Calculated properties

| Formula | Symmetry | Case | Method | Remark | Result |
|---|---|---|---|---|---|
| monoclinic SnAgAsTe3 | P2_1/m | holes | HSE06 with spin–orbit coupling | - | maximum PF/τ at room temperature 22 ×10¹⁰ W/(m K² s); maximum PF/τ at 600 K 36 ×10¹⁰ W/(m K² s); maximum PF/τ at 900 K 47 ×10¹⁰ W/(m K² s) |
| tetragonal Au2LaSr | P4/mmm | - | r²SCAN | - | principal component of the electric field gradient at the gold site -5.47 ×10²¹ V/m²; asymmetry parameter η of the Au EFG tensor 0.35 |
| orthorhombic GaAu | Cmcm | - | r²SCAN | - | principal component of the electric field gradient at the gold site 25.9 ×10²¹ V/m²; asymmetry parameter η of the Au EFG tensor 0.51; unsigned quadrupole coupling constant (QCC) of Au 343 MHz; highest nuclear quadrupole resonance frequency of gold 179 MHz |
| tetragonal Al2MgSiN4 | I-42m | Ti_Al | DD-RSH-CAM | further charges may be stable | transition level ε(+/0) measured down from the CBM 1.70 eV |
| La2Mg4CoPd | Amm2 | - | r2SCAN with spin–orbit coupling | - | magnetic anisotropy energy density 0.051 MJ/m³; anisotropy energy E_ani 0.061 meV per magnetic atom |
| orthorhombic Ir2RuCr | Pmm2 | - | r2SCAN with spin–orbit coupling | - | m_orb(Ru) for M ∥ c 0.040 μ_B; μ_orb of Ru (spins ∥ a) 0.055 μ_B |
| tetragonal Al2Fe2YB | P4/mmm | - | r2SCAN with spin–orbit coupling | - | magnetic anisotropy energy density 0.052 MJ/m³; anisotropy energy E_ani 0.014 meV per magnetic atom |
| rhombohedral IrLa2Ba | R3m | - | r²SCAN | - | minimum barium–lanthanum bond distance d_min 4.31 angstrom |
| orthorhombic AuSc3 | Pnma | - | r²SCAN | - | principal component of the electric field gradient at the gold site 8.18 ×10²¹ V/m²; asymmetry parameter η of the Au EFG tensor 0.26; unsigned quadrupole coupling constant (QCC) of Au 108 MHz; highest nuclear quadrupole resonance frequency of gold 54.7 MHz |
| Sr3Ti2O5F4 | I4/mmm | - | r2SCAN with spin–orbit coupling | - | σ/τ (undoped, 900 K) 3.6e-05 ×10¹⁸ per Ω m s |
| orthorhombic SnAl4O7 | Pmn2_1 | vanadium on the Al site, 4b (0.24, 0.67, 0.01) | r2SCAN with HSE06 band edges | - | zero-phonon line for electron capture in charge state +1 2.72 eV; lattice relaxation energy for electron capture by the +1 charge state 1.65 eV; average phonon energy for electron capture in charge state +1 64 meV; classical barrier for nonradiative electron capture in the +1 charge state 0.17 eV; free-to-bound emission peak (radiative electron capture, initial q = +1) 1.06 eV; PL band width W(300 K) for electron capture by the +1 state 0.83 eV |
| monoclinic CdAg4Ge2S7 | Cc | holes | r2SCAN with spin–orbit coupling | The undoped crystal's own electrons and holes change the coefficient by 10 μV/K or more up to 10¹⁸ per cm³ at 900 K, and the second set's often at heavier doping and lower temperature too. Those values hang on the gap, and on giving electrons and holes the same relaxation time. r2SCAN usually makes a gap too narrow. HSE06 gives these bands a gap of 1.85 eV | S at carrier concentration 1e+21 cm⁻³ and T = 300 K 56 uV/K |
| Zr2CoIr | Amm2 | - | r²SCAN | - | unsigned quadrupole coupling constant (QCC) of Ir 469 MHz; highest nuclear quadrupole resonance frequency of iridium 242 MHz |
| rhombohedral ordered Mg0.2Cd0.8Se | R3m | - | r2SCAN with spin–orbit coupling | - | thermopower S (undoped, T = 600 K) -816 uV/K |
| GaN covered by a-Sc0.7Y0.3O1.5 | - | - | r²SCAN | a learned potential made the glass | insulator density 4.107 g/cm³; ε∞ of the gate dielectric 4.063 |
| monoclinic Cs8Br3Cl4 | C2/m | - | r2SCAN+rVV10 | - | minimum cesium–chlorine bond distance d_min 3.48 angstrom; minimum cesium–bromine bond distance d_min 3.54 angstrom |
| hexagonal VSnSe2 | P-6m2 | - | r²SCAN | - | AFM–PM transition temperature TN 85 K; minimum spin-wave velocity 35 km s⁻¹ |
| monoclinic TiAg2F7 | C2/c | - | r2SCAN shifted to the HSE06 gap | - | direct absorption coefficient at 589 nm 6.6 per μm; ideal solar cell efficiency for a 0.5 μm thick absorber with direct absorption only 20.2 % |
| tetragonal AgIr2B2 | I4/mmm | - | r²SCAN | - | principal component of the electric field gradient at the iridium site 12.6 ×10²¹ V/m²; asymmetry parameter η of the Ir EFG tensor 0.00; unsigned quadrupole coupling constant (QCC) of Ir 248 MHz; highest nuclear quadrupole resonance frequency of iridium 124 MHz |
| tetragonal AlAuNi | I4mm | - | r²SCAN | - | principal component of the electric field gradient at the gold site -13.0 ×10²¹ V/m²; asymmetry parameter η of the Au EFG tensor 0.00 |
| rhombohedral Hg3LiRb2F12 | R-3 | - | r2SCAN shifted to the HSE06 gap | - | refractive index in the long-wavelength limit 1.73; optical permittivity ε_opt 3.01; 589 nm refractive index 1.81; birefringence in the long-wavelength limit 0.087; optical anisotropy Δn (589 nm) 0.103; direct absorption onset at α = 1 μm⁻¹ 3.28 eV |
| orthorhombic MgTa2O6 (magnesium ditantalate) | Pbcn | W_Ta, in the growth limit that most favours this defect | r2SCAN with HSE06 band edges | - | defect formation energy at the valence band maximum (q = +1) -3.39 eV; defect formation energy at the valence band maximum (q = 0) 0.64 eV; defect formation energy at the valence band maximum (q = -1) 5.67 eV; defect formation energy at the valence band maximum (q = -2) 10.91 eV; defect formation energy at the valence band maximum (q = -3) 16.30 eV |
| hexagonal GaAuZr4C2 | P-6m2 | - | r²SCAN | - | principal component of the electric field gradient at the carbon site 0.11 ×10²¹ V/m² |
| monoclinic zirconium(IV) oxide | P2_1/c | (N_O–Ca_Zr) defect complex | PBE0 | Ca_Zr–N_O(+5) may not be converged; the host may rearrange around Ca_Zr(0) | Eb (positive = bound) for (Ca_Zr-N_O)^5+ formed from Ca_Zr^0 + N_O^5+ 1.12 eV |
| monoclinic Zr3O3N2 | Cm | vanadium on the Zr site, 2a site at (0.67, 0, 0.19) | r2SCAN with HSE06 band edges | further charges may be stable | FWHM at room temperature of the luminescence from hole capture by a centre of charge 0 0.58 eV |
| Tl5AuBr8 | I-4 | 197Au Mössbauer spectrum | r2SCAN+rVV10 | - | electric quadrupole splitting at the gold nucleus 0.18 mm/s; principal component of the electric field gradient at the gold site 1.70 ×10²¹ V/m²; asymmetry parameter η of the Au EFG tensor 0.00 |
| La12Co6Ga | Im-3 | - | r2SCAN with spin–orbit coupling | - | m_orb(La) for M ∥ c -0.005 μ_B |
| orthorhombic Sn2AuLa5 | Pbam | 197Au nuclear gamma resonance (NGR) spectrum | r²SCAN | - | electric quadrupole splitting at the gold nucleus -1.56 mm/s; principal component of the electric field gradient at the gold site -14.6 ×10²¹ V/m²; asymmetry parameter η of the Au EFG tensor 0.22 |
| triclinic WCu2O4 | P-1 | Fe_Cu, Wyckoff position 2i (0.22, 0.7, 0.4), at the chemical potential limit that most favours the defect | r2SCAN with HSE06 band edges | - | defect formation energy at the valence band maximum (q = +1) 0.49 eV |
| tetragonal OsNaKO4 | I-4 | - | r²SCAN | - | principal component of the electric field gradient at the osmium site 26.9 ×10²¹ V/m²; asymmetry parameter η of the Os EFG tensor 0.00; unsigned quadrupole coupling constant (QCC) of Os 559 MHz; highest nuclear quadrupole resonance frequency of osmium 279 MHz |
| Ba2Y2O5 | C2/m | La on Ba's site, in the growth that favours it most | r2SCAN with HSE06 band edges | further charges may be stable | defect formation energy at the valence band maximum (q = +1) -3.22 eV; defect formation energy at the valence band maximum (q = 0) 1.09 eV |
| rhombohedral Si5O(PO4)6 (silicon oxide phosphate) | R-3 | N_O, 18f position, fractional coordinates 0.02, 0.82, 0.41, synthesis conditions most favouring the defect | r2SCAN with HSE06 band edges | - | formation energy (EF = Eg/2) 1.48 eV |